First-principles data

* ordered Ga<sub>0.25</sub>Al<sub>0.75</sub>P (P-43m, no. 215), Ga-site Ba, chemically ordered alloy: r2SCAN Q<sub>Bader</sub>(Ba), q = 0 1.31 e, Q<sub>Bader</sub>(Ba), q = -1 1.30 e
* ordered GeSe<sub>0.25</sub>S<sub>0.75</sub> (P-1, no. 2), Ge-site Ba, ordered alloy, Wyckoff position 2i, coordinated by 3 S at an average distance of 2.44 Å: r2SCAN+rVV10 Q<sub>Bader</sub>(Ba), q = 0 1.42 e